Calculated properties

cubic perovskite KMgF3 in Pm-3m, (001) in-plane biaxial strain of +2.4% / PBE0@PBE / calculated bandgap 9.73 eV
TaSe2, nanosheet / PBEsol / a-axis length 3.438 Å / average nearest-neighbor distance 2.585 Å / out-of-plane distance between the outermost atoms 3.311 Å